Computed values

## In dangling bond (backed by two As and two O) with added Cl near the interface of Al2O3 on In-terminated InAs(001), interface 1 (cation-terminated upper (001) face of InAs under Al2O3), 1.0 Å into InAs
HSE06 results
remark: one site in one model; the site was built around H, so may be tight; a lower structure may be missing; the passivant also bonds to other atoms; includes a wider rearrangement of the stack; not checked against measurements
passivation energy ΔE_pass w.r.t. molecular Cl2 at EF − E_VBM = Eg/2 in InAs (< 0 if exothermic): 0.17 eV
ΔE_pass for HCl → 1/2 H2 passivation (exothermic < 0), EF at midgap of InAs: 1.15 eV

## HfO2 (Pca21), C on O's site next to C on O's site, charge +1, at a 4-fold site of O, C1 symmetry, atom: one of the defect's two C, with 1 C, 4 Hf and 2 O as neighbours
r2SCAN results
maximum eigenvalue of the atom's 3×3 on-site Hessian block (all other atoms frozen): 57.9 eV/Å²
intermediate principal value of the onsite force-constant tensor Φii (all other atoms clamped): 19.9 eV/Å²
lowest eigenvalue of the single-atom Hessian (all other atoms frozen): 6.28 eV/Å²

## gaseous Hf(NMe2)2(OiPr), name: bis(dimethylamido)(isopropoxo)hafnium
G0W0@ωB97X-D3(BJ)//ωB97X-D3(BJ) results
remark: not checked against measurements
binding energy of occupied level 1, counted from the highest, with levels of like energy grouped: 5.7 eV
binding energy of occupied level 2, counted from the highest, with levels of like energy grouped: 8.1 eV
binding energy of occupied level 3, counted from the highest, with levels of like energy grouped: 8.4 eV
binding energy of occupied level 4, counted from the highest, with levels of like energy grouped: 9.9 eV
binding energy of occupied level 5, counted from the highest, with levels of like energy grouped: 10.3 eV
binding energy of occupied level 6, counted from the highest, with levels of like energy grouped: 11.2 eV

## fluorinated wurtzite ZnO(10-10), with 11.9 F per nm², surface Zn atom (bonded to 3 F and O, and to O of the adsorbate; 1.2 Å below the adsorbate-free surface's top heavy atom) beside intact adsorbed HCOOH, coverage 0.75 per nm²
HSE06 ΔSCF on r2SCAN+rVV10 geometries results
remark: its lab check passed, but had no case like this; the surface is metastable, as it has a lower form; at best metastable, as a reacted form is lower
ΔBE(Zn 2p3/2) vs. the substrate peak: 0.47 eV

## In-Zn-O in the amorphous phase (In:Zn at. ratio 1:1), Zn atom (bonded to 4 O; 2.78 Å from the defect) at interstitial H (charge -1; as a hydroxyl; nearest metals Zn at 2.5 Å, In at 2.6 Å, In at 2.8 Å, Zn at 2.8 Å and In at 3.5 Å)
LAK on r2SCAN geometries results
remark: such values missed their lab check; a learned potential made the glass; it may ionize in a larger cell; metals trap two of the electrons, and in HSE06 such forms are almost never as stable as charge +1; includes a lasting rearrangement of the glass
⁶⁷Zn C_Q: -22.6 MHz

## single Re atom on Se-deficient freestanding monolayer InSe, one Se atom removed from the top surface, deposited from above, final relaxed position
r2SCAN+rVV10 results
net Bader charge of Re: 0.19 e
μ_Re (Hirshfeld): 1.95 μ_B
total spin moment M_tot: 3 μ_B
d_min(Re–Se): 2.37 Å
d_min(Re–In): 2.63 Å

## bare Re(0001) substrate, ordered monolayer of the carboxylic acid C11H5F17O2 (R-COOH → RCOO* + ½ H2, R = 1H,1H,2H,2H-perfluorodecyl), 3.05 molecules per square nanometre, with 1 in the computational cell
rev-vdW-DF2 results
remark: not checked against measurements
ΔE_rxn per molecule (vs uncoated surface + gas, negative if favourable): -2.01 eV
grafting energy per unit area from the vapour onto the ungrafted surface (negative = favourable): -6.1 eV/nm²
substrate workfunction (WF) before SAM deposition: 5.26 eV

## the reaction TiBr4* → TiBr3* + Br* on Al-terminated Al3Ti(110) precovered with 5.7 C2H5 per nm², 1.4 nm² cell
optB88-vdW//rev-vdW-DF2 results
remark: the same calculation in rev-vdW-DF2 missed its lab check on clean surfaces' barriers; the barrier may be too high, as the path starts above the reactants' lowest state; the program warned about an electronic state; the layer rearranges into a higher form than its reference, and a lower one may exist; only an estimate, as no saddle converged; it binds differently on the clean surface; the clean surface's value is doubtful
transition-state energy relative to that on the clean surface, both referenced to the gas phase: 2.66 eV

## bare W(110), C atom (bonded to O and 2 C, and to W of the surface; one of 2 alike) of intact adsorbed hexafluoroacetylacetone (enol), coverage 0.88 per nm²
RPBE ΔSCF on r2SCAN+rVV10 geometries results
remark: not checked against measurements
core-level C 1s binding-energy shift (relative to C bonded to O and 2 C in gaseous Hhfac, a mean over 2 such atoms, after adding the adsorbate-free surface's work function): -3.80 eV

## amorphous In-Ga-Zn oxide (In:Ga:Zn = 2:3:1), O atom (bonded to 1 In and 2 Ga; to 2 In and 2 Ga without the defect; 3.48 Å from the defect) at interstitial H (charge +1; as a hydroxyl; nearest metals Ga at 2.5 Å, In at 2.6 Å, Ga at 2.7 Å, In at 2.9 Å and Ga at 2.9 Å)
r2SCAN results
remark: such values missed their lab check; a learned potential made the glass
C_Q (e²qQ/h) of ¹⁷O: -2.62 MHz
quadrupolar asymmetry: 0.26

## diffusion of O within the plane of the Σ3 (112)/[1-10] symmetric tilt GB of FCC Ir
PBEsol results
remark: the same calculation in r2SCAN missed its lab check
Q ∥ [1-10] (incl. any defect formation): 1.07 eV
Q ∥ [11-1] (incl. any defect formation): 1.89 eV
activation energy in the easiest direction minus the bulk value: -1.58 eV
ΔQ + E_seg for the direction of lowest activation energy, with ΔQ = Qgb − Q_bulk: -2.45 eV

## (001)-oriented Si with an otherwise H-saturated 2×1 surface reconstruction, reaction Si(SiH3)4(g) → Si(SiH3)3* + SiH3* (dissociative adsorption) at the two atoms of one dimer (bare Si and bare Si), 2.36 nm² surface cell
HSE06-D3(BJ)//r2SCAN+rVV10 results
remark: r2SCAN+rVV10 missed its lab check on barriers
intrinsic activation energy (adsorbed state to transition state): 0.47 eV
transition-state energy relative to the separated reactants: -0.42 eV
reverse barrier: 2.83 eV
overall barrier Eb (biggest climb from any state to a downstream state in the energy diagram): 0.47 eV